When Cs2MnICl6 in No. 139 is calculated with r²SCAN+U+rVV10 shifted to the HSE06 gap, the ordinary refractive index at 589 nm is 1.23 and the refractive index for 589 nm light polarised parallel to the c-axis is 2.24.
We ran r²SCAN shifted to the HSE06 gap on SrAl2GeO6 in C2/c and found that its refractive index along the b axis at 589 nm is 1.63, its index of refraction for a-polarized light (589 nm) is 1.63 and its refractive index n for 589 nm light polarised normal to (001) is 1.68.
We ran r²SCAN shifted to the HSE06 gap + SOC on Ca3PbS4 (calcium lead sulfide) in No. 47 and found that its index of refraction for a-polarized light (589 nm) is 2.63, its refractive index along the b axis at 589 nm is 3.59 and its refractive index for 589 nm light polarised parallel to the c-axis is 2.64.
When CaGa2O4 (calcium gallate) in No. 40 is calculated with r²SCAN shifted to the HSE06 gap, the index of refraction for a-polarized light (589 nm) is 1.75, the refractive index along the b axis at 589 nm is 1.77 and the refractive index for 589 nm light polarised parallel to the c-axis is 1.79. Measurements on CaGa2O4 (phase not stated) find a refractive index of 1.778 (at 589 nm, greatest principal value) and a refractive index of 1.751 (at 589 nm, least principal value).
We ran r²SCAN+U shifted to the HSE06 gap on AgNi2TeO6 in No. 1 and found that its refractive index for 589 nm light polarised at an angle of 61° to the b-axis is 2.05, its n(589 nm) at 31° from c is 2.87 and its refractive index for 589 nm light polarised at an angle of 29° to the b-axis is 3.81.
When BaZrS3 (barium zirconium sulfide) in No. 194 is calculated with r²SCAN+rVV10 shifted to the HSE06 gap, the ordinary refractive index at 589 nm is 2.53 and the refractive index for 589 nm light polarised parallel to the c-axis is 1.83.
We ran r²SCAN+rVV10 shifted to the HSE06 gap on C12H16Cl2CuN4O2 in P-1 and found that its refractive index at 589 nm in a direction 17° from the a axis is 1.61, its refractive index for 589 nm light polarised at an angle of 33° to the b-axis is 1.81 and its n(589 nm) at 34° from c is 1.87.
We ran r²SCAN shifted to the HSE06 gap on Cs2UO2F4 in C2/m and found that its n(589 nm) at 34° from c is 1.55, its refractive index along the b axis at 589 nm is 1.57 and its refractive index at 589 nm in a direction 35° from the a axis is 1.69.
We ran r²SCAN+rVV10 shifted to the HSE06 gap on CuAlP2S6 in No. 146 and found that its ordinary refractive index at 589 nm is 2.80 and its refractive index for 589 nm light polarised parallel to the c-axis is 2.28.
When TlAuPuSe3 in Cmcm is calculated with r²SCAN+rVV10 shifted to the HSE06 gap, the index of refraction for a-polarized light (589 nm) is 2.99, the refractive index along the b axis at 589 nm is 3.12 and the refractive index for 589 nm light polarised parallel to the c-axis is 2.29.
When Zn3I2Cl4 in No. 115 is calculated with r²SCAN+rVV10 shifted to the HSE06 gap, the ordinary refractive index at 589 nm is 1.97 and the refractive index for 589 nm light polarised parallel to the c-axis is 1.98.
When K3CuO2 (potassium copper oxide) in No. 92 is calculated with r²SCAN shifted to the HSE06 gap, the ordinary refractive index at 589 nm is 1.81 and the refractive index for 589 nm light polarised parallel to the c-axis is 1.78.
We ran r²SCAN shifted to the HSE06 gap on BaGeReO6 in No. 149 and found that its ordinary refractive index at 589 nm is 2.50 and its refractive index for 589 nm light polarised parallel to the c-axis is 2.06.
We ran r²SCAN+rVV10 shifted to the HSE06 gap on P4S3 (phosphorus sesquisulfide) in No. 62 and found that its index of refraction for a-polarized light (589 nm) is 2.52, its refractive index along the b axis at 589 nm is 2.46 and its refractive index for 589 nm light polarised parallel to the c-axis is 2.58.
We ran r²SCAN+rVV10 shifted to the HSE06 gap on Tl3Tb2HoSe6 (thallium terbium holmium selenide) in No. 12 and found that its index of refraction for a-polarized light (589 nm) is 2.95, its refractive index along the b axis at 589 nm is 2.95 and its refractive index n for 589 nm light polarised normal to (001) is 3.07.
We ran r²SCAN+rVV10 shifted to the HSE06 gap on CsLi2TlBr6 (cesium lithium thallium bromide) in No. 1 and found that its refractive index for 589 nm light polarised at an angle of 26° to the b-axis is 2.03, its n(589 nm) at 46° from c is 2.10 and its n(589 nm) at 44° from c is 2.12.